Simulation summary

## Y2Rh3Sn5 (space group P21, monoclinic), Al_Sn (site 5 of 5), 1 out of 20
r²SCAN results
density of states within about 0.4 eV of the Fermi energy: 0.418 states/eV per atom

## Ca2LaCu (space group P4mm, tetragonal)
optPBE-vdW results
density of states within about 0.4 eV of the Fermi energy: 1.152 states/eV per atom

## V15Ru (space group Pm-3m, cubic), neutral v_V (site 4 of 4), 32-atom simulation cell
vdW-DF-cx results
density of states within about 0.4 eV of the Fermi energy: 1.399 states/eV per atom

## Co2HfSi2 (space group I4/mmm, tetragonal), Fe_Co, 1 out of 10
PBEsol results
density of states within about 0.4 eV of the Fermi energy: 0.547 states/eV per atom

## MgYIn (space group P-62m, hexagonal)
HSE06 results
density of states within about 0.4 eV of the Fermi energy: 0.204 states/eV per atom

## LaRhP (space group I41md, tetragonal), C_P, 1 out of 10
r2SCAN+SOC results
density of states within about 0.4 eV of the Fermi energy: 0.515 states/eV per atom

## Cu3Se2Cl2 (space group I213, cubic)
v2-sregTM results
density of states within about 0.4 eV of the Fermi energy: 0.865 states/eV per atom

## HfZr4Ti2N7 (space group R3m)
HISS results
density of states within about 0.4 eV of the Fermi energy: 0.295 states/eV per atom